{"formula": "Cu/Nb(100) (single adatom)", "xc": "r2SCAN+rVV10", "shortest interatomic distance to Nb at the top of the lowest hopping barrier [angstrom]": 2.56, "elevation above the unadsorbed surface's outermost atom at the activated state of the easiest hop [angstrom]": 2.12, "Bader charge at the saddle point for the most favorable hop [e]": -0.52, "magnitude of the adatom's Hirshfeld spin moment at the transition state of the lowest-barrier hop [μB]": 0.00}